DFT results

amorphous indium gallium zinc oxide with an atomic ratio of In:Ga:Zn = 2:1:3, nearest metal to an H on metal at an O vacancy holding one H (charge +1); DFT (r2SCAN) (remark: such values missed their lab check; a learned potential made the glass); size of the quadrupole coupling C_Q of ⁷¹Ga (mean over 4 sites where that is Ga): 17.1 MHz; size of the quadrupole coupling C_Q of ⁷¹Ga (lowest of 4 sites where that is Ga): 9.2 MHz; size of the quadrupole coupling C_Q of ⁷¹Ga (highest of 4 sites where that is Ga): 27.6 MHz; scatter (1σ) of the size of the quadrupole coupling C_Q of ⁷¹Ga (over 4 sites where that is Ga): 7.8 MHz